{"formula": "tetragonal barium trisulfide", "sg": "P-42_1m, No. 113", "xc": "GGA-PBE", "D_calc [g/cm3]": 3.80, "cohesive energy [eV per atom]": 3.85, "measured": "density 3.94 g/cm³"}
{"formula": "triclinic LiGd2MoO6", "sg": "P-1, No. 2", "xc": "r²SCAN", "D_calc [g/cm3]": 6.77, "signed distance to the hull of all other phases (positive above) [meV atom⁻¹]": 27, "cohesive energy [eV per atom]": 6.23}
{"formula": "tetragonal MgMnSi", "sg": "P4/nmm, No. 129", "xc": "r²SCAN", "D_calc [g/cm3]": 3.39, "signed distance to the hull of all other phases (positive above) [meV atom⁻¹]": 106, "cohesive energy [eV per atom]": 3.38, "N(EF) [per eV per atom]": 0.24}
{"formula": "monoclinic K17Pb2", "sg": "C2/m, No. 12", "xc": "r²SCAN", "D_calc [g/cm3]": 1.35, "signed distance to the hull of all other phases (positive above) [meV atom⁻¹]": 22, "cohesive energy [eV per atom]": 1.11, "N(EF) [per eV per atom]": 0.58}
{"formula": "tetragonal CsNa2Mn3As3", "sg": "P4/nmm, No. 129", "xc": "r²SCAN", "D_calc [g/cm3]": 4.46, "signed distance to the hull of all other phases (positive above) [meV atom⁻¹]": 7, "cohesive energy [eV per atom]": 3.01}
{"formula": "V2C", "sg": "Pbcn", "xc": "GGA-PBE", "D_calc [g/cm3]": 5.77, "signed distance to the hull of all other phases (positive above) [meV atom⁻¹]": -56, "cohesive energy [eV per atom]": 6.70, "N(EF) [per eV per atom]": 0.52, "measured": "V2C (Fe2N type, P63/mmc): density 5750 kg/m³"}
{"formula": "Mg2V2O5(OH)3", "sg": "P1", "xc": "r2SCAN+D3", "D_calc [g/cm3]": 3.61, "signed distance to the hull of all other phases (positive above) [meV atom⁻¹]": 42}
{"formula": "Sr2CrWO6 double perovskite", "sg": "I4/m, No. 87", "xc": "r2SCAN+U+rVV10", "D_calc [g/cm3]": 6.69, "signed distance to the hull of all other phases (positive above) [meV atom⁻¹]": 72}
{"formula": "MgIn2F4", "sg": "I4/mmm", "xc": "r²SCAN", "D_calc [g/cm3]": 4.74, "signed distance to the hull of all other phases (positive above) [meV atom⁻¹]": 115, "cohesive energy [eV per atom]": 4.03}
{"formula": "HgFe(SCN)4", "sg": "I-4", "xc": "r²SCAN", "D_calc [g/cm3]": 2.85, "signed distance to the hull of all other phases (positive above) [meV atom⁻¹]": 299, "cohesive energy [eV per atom]": 4.60}
{"formula": "monoclinic NaBe2F5", "sg": "C2, No. 5", "xc": "r2SCAN+rVV10", "D_calc [g/cm3]": 2.38, "signed distance to the hull of all other phases (positive above) [meV atom⁻¹]": 39, "cohesive energy [eV per atom]": 5.04}
{"formula": "tetragonal YScAs", "sg": "P4/nmm, No. 129", "xc": "GGA-PBE", "D_calc [g/cm3]": 5.17, "signed distance to the hull of all other phases (positive above) [meV atom⁻¹]": -6, "cohesive energy [eV per atom]": 4.81, "N(EF) [per eV per atom]": 0.81}
{"formula": "rhombohedral Cs2Ag3ZrF12", "sg": "R-3m, No. 166", "xc": "r²SCAN", "D_calc [g/cm3]": 4.34, "signed distance to the hull of all other phases (positive above) [meV atom⁻¹]": 36, "cohesive energy [eV per atom]": 3.93}
{"formula": "Ba3MnTe4Br", "sg": "I4/mcm", "xc": "GGA-PBE", "D_calc [g/cm3]": 5.36, "signed distance to the hull of all other phases (positive above) [meV atom⁻¹]": 88, "cohesive energy [eV per atom]": 3.64, "N(EF) [per eV per atom]": 0.61}
{"formula": "Cs2Te", "sg": "P42/mnm", "xc": "r²SCAN", "D_calc [g/cm3]": 2.97, "cohesive energy [eV per atom]": 2.33, "measured": "Cs2Te (Pnma): density 4.3 g/cm³ (pycnometric)"}
{"formula": "rhombohedral CuHf2PS6", "sg": "R3, No. 146", "xc": "r2SCAN+rVV10", "D_calc [g/cm3]": 5.16, "cohesive energy [eV per atom]": 5.05}